crystal & symmetry & case & method & remark & substitution energy [eV] \\
\hline
TiSn$_3$S$_2$Se$_6$ & No. 156 & aluminum dopant on a titanium site (Al$_\text{Ti}$), site fraction 1/4 & HSE06+D3(BJ) & doubtful: it includes the strain energy of another functional's geometry & 2.0 \\
TaPd & No. 129 & aluminum dopant on a tantalum site (Al$_\text{Ta}$), site fraction 1/16 & DFT-HSE06 & - & -0.7 \\
arsenopyrite-type iridium pernitride & - & strontium dopant on an iridium site (Sr$_\text{Ir}$), site fraction 1/12 & DFT-PBEsol & - & 1.4 \\
TaVO5 & Pnma & Ge substituting for Ta, 1 in 4 & DFT-PBEsol & - & 6.7 \\
BaMnGa$_2$Ge & No. 10 & indium dopant on a gallium site (In$_\text{Ga}$), site fraction 1/12 & DFT-HSE06 & - & 0.5 \\
Ca$_2$MgPd$_3$Sb$_4$ & No. 115 & cadmium dopant on a calcium site (Cd$_\text{Ca}$), site fraction 1/8 & SG4 & doubtful: it includes the strain energy of another functional's geometry & 2.8 \\
Sc$_4$SeS$_3$ & No. 65 & bromine dopant on a sulfur site (Br$_\text{S}$) (site 1 of 2), site fraction 1/12 & PET-MAD-S 1.6 (machine-learned potential) & - & 2.6 \\
Zr3GeO8 & I-42m & Ru substituting for Ge, 1 in 4 & r2SCAN+D3(BJ) & - & 4.1 \\
Ga$_7$AlP$_3$As$_5$ & No. 8 & sulfur dopant on an arsenic site (S$_\text{As}$) (site 4 of 5), site fraction 1/10 & TM & doubtful: it includes the strain energy of another functional's geometry & 0.4 \\
Ti3InS6 & R-3 & Sc substituting for In, 1 in 4 & PET-OMat-S (machine-learned potential) & - & -2.1 \\
Ti$_3$CAsN & No. 164 & sulfur dopant on a nitrogen site (S$_\text{N}$), site fraction 1/8 & rev-vdW-DF2 & doubtful: it includes the strain energy of another functional's geometry & 2.1 \\
Sn$_5$Ge$_8$Si & No. 8 & antimony dopant on a tin site (Sb$_\text{Sn}$) (site 2 of 5), site fraction 1/15 & DFT-r2SCAN & - & 0.6 \\
TiPtS$_4$ & No. 164 & rhodium dopant on a platinum site (Rh$_\text{Pt}$), site fraction 1/6 & vdW-DF3-opt2 & doubtful: it includes the strain energy of another functional's geometry & -0.1 \\
YAu$_3$ & No. 59 & gallium dopant on a gold site (Ga$_\text{Au}$) (site 1 of 2), site fraction 1/24 & DFT-PBEsol & - & 0.2 \\
NaC (sodium carbide) & No. 71 & lithium dopant on a sodium site (Li$_\text{Na}$), site fraction 1/16 & DFT-r2SCAN & - & -0.1 \\
Ba$_2$MgAu$_6$Si & No. 166 & palladium dopant on a gold site (Pd$_\text{Au}$), site fraction 1/18 & PET-OMat-S (machine-learned potential) & - & -0.2 \\
Sc$_2$S & No. 186 & nitrogen dopant on a sulfur site (N$_\text{S}$), site fraction 1/8 & WC & doubtful: it includes the strain energy of another functional's geometry & -0.1 \\
Y3Sc5S8 & R-3m & In substituting for Sc (site 1 of 3), 1 in 10 & PET-OMat-S (machine-learned potential) & - & 2.9 \\
Pt$_2$CuAl$_2$ & No. 127 & iron dopant on a platinum site (Fe$_\text{Pt}$), site fraction 1/12 & MACE-MPA-0 (machine-learned potential) & - & 1.7 \\
Ba$_3$SrMg$_8$ & No. 156 & calcium dopant on a barium site (Ca$_\text{Ba}$) (next to 3 Ba, 12 Mg and 1 Sr), site fraction 1/9 & r2SCAN+SOC & doubtful: it includes the strain energy of another functional's geometry & 0.0 \\
Ca$_3$Pd$_4$Sn$_2$ & No. 12 & silicon dopant on a tin site (Si$_\text{Sn}$), site fraction 1/8 & DFT-HSE06 & doubtful: it includes the strain energy of another functional's geometry & 0.2 \\
Ti$_2$Rh & No. 139 & zinc dopant on a rhodium site (Zn$_\text{Rh}$), site fraction 1/9 & r2SCAN+SOC & doubtful: it includes the strain energy of another functional's geometry & 1.7 \\
In$_2$AlSb$_3$ & No. 36 & germanium dopant on an aluminum site (Ge$_\text{Al}$), site fraction 1/4 & AM05 & doubtful: it includes the strain energy of another functional's geometry & 0.1 \\
Ba$_5$Au$_2$Ga & No. 69 & copper dopant on a gold site (Cu$_\text{Au}$), site fraction 1/8 & BEEF-vdW & doubtful: it includes the strain energy of another functional's geometry & 1.4 \\
MgAgZn$_2$ & No. 139 & gold dopant on a zinc site (Au$_\text{Zn}$), site fraction 1/16 & r2SCAN+SOC & doubtful: it includes the strain energy of another functional's geometry & -1.0 \\
Pt$_2$Si (diplatinum silicide) & No. 157 & nickel dopant on a platinum site (Ni$_\text{Pt}$) (11-fold site), site fraction 1/18 & DFT-HSE06 & - & 0.4 \\
Ge7Si5C2 & R3m & Ga substituting for Ge (site 7 of 7), 1 in 21 & DFT-r2SCAN & - & 0.2 \\
MgLa$_2$Sn$_8$ & No. 65 & gallium dopant on a tin site (Ga$_\text{Sn}$) (site 2 of 3), site fraction 1/24 & AM05 & doubtful: it includes the strain energy of another functional's geometry & 0.2 \\
CoNiCuAl$_2$ & No. 156 & lithium dopant on a copper site (Li$_\text{Cu}$), site fraction 1/6 & PET-OMAD-S (machine-learned potential) & - & 0.4 \\
TiNb$_6$Ga & No. 38 & hafnium dopant on a titanium site (Hf$_\text{Ti}$), site fraction 1/4 & DFT-PBEsol & - & 0.2 \\
TiAl3-type TaPd$_3$ & - & lead dopant on a tantalum site (Pb$_\text{Ta}$), site fraction 1/9 & r2SCAN+rVV10 & doubtful: it includes the strain energy of another functional's geometry & 1.0 \\
CoNi$_2$Ga$_6$ & No. 164 & gold dopant on a nickel site (Au$_\text{Ni}$), site fraction 1/8 & DFT-r2SCAN & doubtful & 0.3 \\